Task: estimate the HISS result for a (001)-oriented surface of AuSrP [P2_13] (13.1 Å slab).
Answer: electron affinity 3.45 eV

Q: What does DFT (LDA) give for a (010)-oriented surface of AlIn2F6 [C2/m] (14.5 Å slab)?
A: The calculated band gap is 0.00 eV.